Crystal & Space group & System & Theory & Remark & Ionization potential (IP) [eV] \\
\hline
Ba2PoMnO6 & Fm-3m & (110) surface, 11.6 Å film & GGA-PBEsol & not the ground state & 3.95 \\
monoclinic F3 In1 Tl1 (010) surface & C2/m & 8.7 Å film & GGA-PBEsol & - & 5.64 \\
monoclinic Ge2 Sc2 Se5 (010) surface & Cm & 8.2 Å film & GGA-PBEsol & - & 4.99 \\
tetragonal N2 Sr1 Ti1 (100) surface & P4/nmm & 13.5 Å film & GGA-PBEsol & - & 3.49 \\
monoclinic Mg1 Se1 Te3 Zn3 (010) surface & Cm & 10.7 Å film & HSE & - & 5.96 \\
Cs2HgF4 & I4/mmm & (001) surface, 21.4 Å film & DFT-LDA & - & 5.21 \\
trigonal Al1 Ge2 In1 Sr1 (11$\bar{2}$0) surface & P3m1 & 8.7 Å film & r²SCAN & - & 3.69 \\
monoclinic La1 O2 (010) surface & C2/m & 10.2 Å film & HSE & - & 4.45 \\
β-UCdO$_4$ (010) surface & - & 10.6 Å film & GGA-PBEsol & - & 6.77 \\
tetragonal Ag2 Ge1 Mg1 O4 (100) surface & I$\bar{4}$ & 7.5 Å film & DFT-LDA & - & 6.43 \\
monoclinic Ge5 Si1 (010) surface & P2$_1$/m & 4.0 Å film, hydrogen-capped & SCAN & - & 5.10 \\
tetragonal As4 Si1 Sn1 Zn2 (100) surface & I$\bar{4}$2m & 14.2 Å film & optB88-vdW & - & 5.12 \\
MgCuInTe3 & Cm & (010) surface, 8.9 Å film & r²SCAN & - & 5.12 \\
orthorhombic Ba1 O2 Zn1 (100) surface & Pna2$_1$ & 6.3 Å film & r2SCAN+D3(BJ) & - & 3.38 \\
trigonal Cs1 Mo2 O8 V1 (10$\bar{1}$0) surface & P$\bar{3}$m1 & 9.8 Å film & r²SCAN & - & 4.83 \\
Cs4 H5 K1 & - & (11-20) film, about 9 Å thick (on the ordered crystal's own axes), with Li for the outermost Cs & r²SCAN & - & 4.14 \\
In8 S2 Se5 Te1 & - & neutral Se on the S site (site 2 of 2) in a sheet, 32-atom cell & HISS & doubtful & 6.60 \\
monoclinic Cd1 Te5 Zn4 (010) surface & Cm & 6.5 Å film & r²SCAN & - & 5.47 \\
trigonal As1 Ga1 Ra1 (11$\bar{2}$0) surface & P3m1 & 8.7 Å film & SG4 & - & 2.97 \\
orthorhombic Ba1 Bi1 Cd1 P1 Sr1 (110) surface & Cmc2$_1$ & 13.3 Å film & SCAN & - & 2.79 \\
LaOBr & - & (101) film, about 14 Å thick & MGGAC & - & 4.75 \\
monoclinic Hf1 S4 Se4 Sn3 & Cm & sheet, 2 layers & HSEsol+SOC & - & 6.70 \\
orthorhombic Cd3 S2 Se1 (010) surface & Fdd2 & 18.8 Å film & HSE12 & - & 6.67 \\
monoclinic Ba1 F1 S1 (100) surface & C2/m & 11.7 Å film & GGA-PBEsol & - & 3.32 \\